optB88-vdW run on Si2C3 [Imm2, #44] finished: density of states within about 0.2 eV of the Fermi level = 0.131 states/eV per atom
LDA run on HfV3Pb2C2 [P3m1, #156] finished: density of states within about 0.2 eV of the Fermi level = 0.596 states/eV per atom
SG4 run on Sb2Ga2STe5 [Cm, #8] finished: density of states within about 0.2 eV of the Fermi level = 0.135 states/eV per atom
OFR2 run on FePtNi4 [C2/m, #12] finished: density of states within about 0.2 eV of the Fermi level = 0.760 states/eV per atom, spin polarisation near the Fermi level = -56.74 %, largest spin moment on one atom = 2.931 μB
PBEsol run on Ru3Ni5 [Cmmm, #65], on the lattice of Fe3Ni5 finished: density of states within about 0.2 eV of the Fermi level = 1.409 states/eV per atom
HSE06 run on VZnGa2 [I-4m2, #119] finished: density of states within about 0.2 eV of the Fermi level = 0.295 states/eV per atom, mean Fermi velocity = 6.785 10⁵ m/s
LDA run on TiNi3 [Pmmn, #59] finished: density of states within about 0.2 eV of the Fermi level = 0.499 states/eV per atom
LDA run on Co2Cu [P-3m1, #164] finished: density of states within about 0.2 eV of the Fermi level = 0.874 states/eV per atom, mean Fermi velocity = 3.266 10⁵ m/s, spin polarisation near the Fermi level = -60.41 %, largest spin moment on one atom = 1.548 μB